Computed values

stannite Ag2ZnGeS4 by hybrid DFT (HSE06) => theoretical density 4.596 g/cm^3, average nearest-neighbor distance 2.334 angstrom, a-axis length 5.361 angstrom, cell parameter along the c axis 12.12 angstrom, average nearest-neighbor distance around Ag (CN = 4) 2.558 angstrom; vs expt.: a = 5.746, c = 10.332 Å (Cu2FeSnS4 type, powder XRD); Ag2ZnGeS4 (tetragonal): density 4.6799 g/cm³ (calculated from X-ray lattice parameters)
KYSe2 [P-3m1] by DFT (r2SCAN) => theoretical density 4.026 g/cm^3, average nearest-neighbor distance 3.003 angstrom, a-axis length 4.165 angstrom, cell parameter along the c axis 7.851 angstrom, mean Y-site bond distance (CN = 6) 2.889 angstrom
Rb2KNa3F6 [C2] by DFT (r2SCAN) => theoretical density 3.150 g/cm^3, average nearest-neighbor distance 2.347 angstrom, a-axis length 5.914 angstrom, unit-cell parameter b 12.20 angstrom, cell parameter along the c axis 5.928 angstrom, lattice parameter β (conventional cell) 104.4 degrees
ordered Na0.5Li1.5Se [P-4m2] by DFT (r2SCAN) => theoretical density 2.798 g/cm^3, average nearest-neighbor distance 2.668 angstrom, a-axis length 4.392 angstrom, cell parameter along the c axis 6.206 angstrom, mean Se-site bond distance (CN = 8) 2.690 angstrom